Calculated properties

Q: What does rev-vdW-DF2 give for the band of the Si-N stretch of NH bonded to Hf and Si (one mode per cell) at the reacting site after the step N-Hf(NH2)(NEtMe)2* + NH3 → N-Hf(NH2)2(NEtMe)* + HNEtMe (earlier: Hf(NEtMe)4 binds at N-H and loses NEtMe as HNEtMe, then NH3 replaces the grafted group's NEtMe with NH2, releasing HNEtMe) on β-Si$_3$N$_4$(0001) (NH$_2$: 6.0 nm⁻², NH: 6.0 nm⁻²) (cell area 1.5 nm²) (remark: not checked against measurements; the product may have lower forms)?
A: The out-of-plane IR intensity per cell is 77 km/mol.

Task: estimate the HSE06 on r²SCAN geometries result for an O atom (bonded to 1 In and 2 Ga at 1.81 to 2.13 Å) in amorphous indium gallium zinc oxide with an atomic ratio of In:Ga:Zn = 1:4:1 (defect-free, melt-quenched sample 4) (remark: such values missed their lab check; a learned potential made the glass).
Answer: ¹⁷O quadrupole coupling constant (C_Q) 6.66 MHz

Task: estimate the r2SCAN meta-GGA result for an O atom (bonded to 1 In, 2 Ga and 1 Zn; 2.55 Å from the defect) at interstitial H (charge -1; as H on metal; nearest metals In at 2.0 Å, In at 2.0 Å, Ga at 2.6 Å, Zn at 3.2 Å and In at 3.3 Å) in amorphous indium gallium zinc oxide with an atomic ratio of In:Ga:Zn = 2:3:1 (remark: not checked against measurements; a learned potential made the glass; usually not the lowest form at this charge; without the cell's charged background, about 0.2 eV higher per unit of positive charge; with the core hole its sign may differ).
Answer: initial-state O 1s core-level shift (CLS) from the mean O binding energy in the defect-free film 0.84 eV and initial-state O 1s core-level binding energy shift relative to the same atom in the defect-free structure -0.21 eV

Task: estimate the RPBE on r²SCAN geometries result for Ga migration by the vacancy mechanism in RuSi in Pm-3m (on Ru's site, paired with a vacancy of Ru) (remark: not checked against measurements; activation energies built on it missed their lab check).
Answer: E$_m$ (3D) 3.23 eV and highest saddle-point energy for solute jumps, relative to the most stable solute–vacancy pair 3.23 eV

Q: What does r²SCAN on r²SCAN+rVV10 geometries give for a surface Ga atom (bonded to 3 As, and to O of the adsorbate; 0.4 Å below the adsorbate-free surface's top heavy atom; one of 2 alike) beside intact adsorbed O3 on clean GaAs(110) surface (at a coverage of 0.74/nm²) (remark: at best metastable, as a reacted form is lower; a bond of the surface opens)?
A: The initial-state Bader charge of Ga (no core hole) is 0.87 e, the Bader charge of Ga with the core hole (hole charge included) is 0.82 e and the initial-state ΔBE(Ga 2p3/2) range across like atoms (max − min) is 0.12 eV.

Task: estimate the harmonic transition-state theory on r²SCAN+rVV10//rev-vdW-DF2 result for the reaction SiH$_2$I* → SiHI* + H* on Si-terminated ZrSi$_2$(021) (axes c < a < b) (remark: the same calculation in rev-vdW-DF2 missed its lab check on barriers; a pose with a barely broken bond is lower).
Answer: 200 °C forward rate constant, log10(k/s⁻¹) 7.5, 300 °C forward rate constant, log10(k/s⁻¹) 8.4 and 400 °C forward rate constant, log10(k/s⁻¹) 9.1

Q: What does r²SCAN ΔSCF on r²SCAN+rVV10 geometries give for a C atom (in C4H13N2OSn; bonded to 3 H and N; one of 4 alike) of the adsorbed product of the step O-Sn(NMe2)3* + H2O → O-Sn(NMe2)2(OH)* + HNMe2 (earlier: Sn(NMe2)4 binds at O-H and loses NMe2 as HNMe2) on hydroxyl-terminated bixbyite In$_2$O$_3$(111) with 3.4 bridging OH groups per square nanometer (at a coverage of 0.56/nm²) (remark: not checked against measurements; the product may have lower forms)?
A: The ΔBE(C 1s) relative to C bound to 3 H and N in TDMASn vapor is -1.23 eV, the initial-state contribution to the C 1s core-level shift relative to C bonded to 3 H and N in gas-phase Sn(NMe2)4 is -0.21 eV and the core-hole screening contribution to the carbon 1s shift relative to C bonded to 3 H and N in gaseous Sn(NMe2)4 is -1.02 eV.

Task: estimate the r²SCAN+rVV10 result for zincblende AlN containing substitutional Ti (8.33 at.%, cation basis) and C (8.33 at.%, anion basis) (stress-free, Al$_{44}$Ti$_4$C$_4$N$_{44}$ SQS supercell, one configuration).
Answer: Al effective coordination number 4.0, d$_{mean}$(Al), bond length 1.901 angstrom, Ti effective coordination number 4.0, d$_{mean}$(Ti), bond length 1.950 angstrom, N effective coordination number 4.0 and d$_{mean}$(N), bond length 1.901 angstrom

Task: estimate the r²SCAN+rVV10 result for layered hexagonal (held flat) GaN with Li on 8.33% of the cation sites and Hf on 16.7% of the cation sites (stress-free, one quasi-random Ga36Hf8Li4N48 cell).
Answer: N effective coordination number 3.9 and d$_{mean}$(N), bond length 2.000 angstrom

Task: estimate the HSE06 hybrid DFT result for O vacancy in the vicinity of the a-In$_2$O$_3$/a-HfO$_2$ interface (3.7 Å into a-In$_2$O$_3$ from interface 1, 3 In neighbors, E$_F$ = E$_{VBM}$(a-In$_2$O$_3$), O$_2$ molecule reference) (remark: one site in one model; a lower structure may be missing; not checked against measurements).
Answer: formation energy of the +2 charge state -1.17 eV

Q: What does HSE06 hybrid DFT give for O interstitial near the amorphous HfO$_2$/amorphous InGaZnO$_4$ interface (0.7 Å into the amorphous InGaZnO4 from interface 2, bonded to 1 Hf + 1 In + 1 O at charge +1, bonded to 2 Hf + 1 In at charge -2, Fermi level at the VBM of amorphous InGaZnO4, against O2 molecules) (remark: one site in one model; not checked against measurements)?
A: The formation energy of the +1 charge state is -1.36 eV, the formation energy of the 0 charge state is 0.25 eV and the formation energy of the -1 charge state is 3.19 eV.

Task: estimate the rev-vdW-DF2 result for a parallel bilayer of CdI2-type ZnBr2 on SnSe2 in AbC CaB stacking (stacking listed bottom to top, anions in uppercase, layers strained to a common in-plane lattice constant) (remark: not checked against measurements).
Answer: electrostatic potential offset between vacuum plateaus (top minus bottom) 64.9 mV